Task: estimate the HSE06@PBE result for BeZnSeTe (R3m) (+3% uniaxial strain along [0001]).
Answer: theoretical direct band gap 2.210 eV

Task: estimate the PBEsol result for half-Heusler NiTiSi (uniaxially strained by +2.4% along [001], zero transverse strain).
Answer: theoretical direct band gap 1.172 eV